Task: estimate the DFT-PBEsol result for Pd2Se3Te (space group P21) (+1.6% (010) biaxial strain).
Answer: near-Fermi-level density of states (DOS, window half-width ≈ 0.4 eV) 0.557 states/eV per atom, total energy per atom referenced to zero strain 3.044 meV/atom and mean in-plane normal stress in the tension-positive convention 1.470 GPa